ordered MgSn$_{0.5}$Ge$_{0.5}$N$_{2}$ (I$\bar{4}$); DFT-HSE06; calculated band gap 3.0 eV
CdTe (I$\bar{4}$3d); DD-RSH-CAM with spin-orbit coupling; calculated band gap 1.2 eV; vs experimental value: CdTe (zincblende, F-43m): band gap = 1.56 eV (300 K)
Ta$_{3}$C$_{2}$N (P6$_{3}$/mmc); DFT-r2SCAN; net magnetization 0.0 μB/atom
HfMn$_{26}$Co$_{27}$ (Pm$\bar{3}$m); DFT-r2SCAN; elastic shear modulus 113 GPa; E-modulus 285 GPa
Ta$_{2}$V$_{4}$O$_{9}$ (P$\bar{3}$c1); DFT-r2SCAN; elastic shear modulus 68 GPa; E-modulus 182 GPa
Li$_{2}$SO$_{4}$ (Fd$\bar{3}$m); DFT-r2SCAN; elastic shear modulus 45 GPa; E-modulus 114 GPa
CsTbTeCl2 (Pnma); r2SCAN+rVV10 (remark: 4f levels left out); calculated band gap 2.1 eV
Al(NH3)PO4 (P3); r2SCAN+D4; exfoliation energy per unit area 114.6 meV/Å^2
GeNb4Se8 (R3m); r2SCAN+rVV10; formation energy per atom -0.9 eV atom⁻¹
RbMgAlP2 (P2/c); DFT-HSE06; calculated smallest direct gap 2.29 eV; calculated band gap in the presence of spin-orbit coupling 2.29 eV
KCu$_{3}$S$_{2}$ (C2/m); DFT-r2SCAN; formation energy per atom -0.6 eV atom⁻¹
ordered SrGe$_{0.5}$Si$_{3.5}$O$_{9}$ (P1); DFT-r2SCAN; calculated smallest direct gap 5.09 eV
Na$_{3}$(OH)Te (R3m); r2SCAN+rVV10; elastic shear modulus 17 GPa; E-modulus 43 GPa
ordered Ba$_{0.75}$Sr$_{0.25}$O$_{2}$ (P2/c); r2SCAN+rVV10; bulk modulus B 83 GPa
Zn2ScSbO6 (R3); DFT-r2SCAN; hydrogenic donor binding energy 18.9 meV; orbit radius of a donor electron in the hydrogenic model 21.2 Å; static dielectric constant for point-charge screening 17.9
VS (P6$_{3}$/mmc), (11$\bar{2}$0) facet; DFT-r2SCAN; non-dissociative N$_{2}$ adsorption energy with the r2SCAN functional -0.73 eV
Ag$_{3}$PO$_{4}$ (P$\bar{4}$3n), element: Ag, temperature: 600, vacancies: 0; PET-MAD corrected by r2SCAN, by classical dynamics; activation energy for Ag diffusion in the perfect crystal from MD with a DFT-corrected potential 1.71 eV
HgZnGa$_{3}$As$_{3}$Se$_{2}$ (Cc); DFT-r2SCAN; hydrogenic donor binding energy 4.3 meV; orbit radius of a donor electron in the hydrogenic model 122.5 Å; static dielectric constant for point-charge screening 13.8
(VO)$_{2}$(SO$_{4}$)$_{2}$·H$_{2}$O (P$\bar{1}$); r2SCAN+U+rVV10; bulk modulus B 47 GPa
Ti8Ir4PtAu3Zn2 (Amm2); DFT-r2SCAN; atomic volume 16 Å³/atom
Mg8Mo16O31F (Cm); r2SCAN+U; calculated band gap in the presence of spin-orbit coupling 2.26 eV
L12 Pt$_{3}$Ag (Pm$\bar{3}$m); DFT-r2SCAN; elastic shear modulus 64 GPa; E-modulus 176 GPa
LiVO$_{2}$(OH)$_{2}$ (P1); r2SCAN+rVV10; net magnetization 0.0 μB/atom
PaB2C (I41/amd); DFT-r2SCAN; elastic shear modulus 132 GPa; E-modulus 329 GPa
BaLu$_{2}$Se$_{4}$ (Pnma), start: r²SCAN; G0W0 from r2SCAN; minimum direct G0W0 band gap (r2SCAN starting point) 2.66 eV; direct QP gap minus fundamental QP gap (G_0W_0 from r2SCAN) 0.00 eV
Na2Al2SnAs4 (P-421m); r2SCAN+rVV10; bulk modulus B 52 GPa
BeSiAs2 (P-4m2), (100) surface; DFT-r2SCAN (remark: may be polar); surface formation energy 1.1 J/m²
Re3Pt4 (P63/m), (10-10) surface; DFT-r2SCAN; work function 4.7 eV
LaBi$_{8}$Fe$_{7}$(BO$_{3}$)$_{16}$ (P$\bar{1}$); r2SCAN+U; formation energy per atom -2.2 eV atom⁻¹
RbKCuVSe$_{4}$ (C2); DFT-HSE06; calculated band gap 1.7 eV
KMnO(PO4) (Pna21); r2SCAN+U (remark: the magnetic order is undecided); net magnetization 0.0 μB/atom
CaO (P6$_{3}$/mmc), (20$\bar{2}$3) facet; DFT-r2SCAN; surface formation energy 1.2 J/m²; vs experimental value: CaO (Fm-3m): mean surface energy = 1.31 J/m² (298 K, surface enthalpy)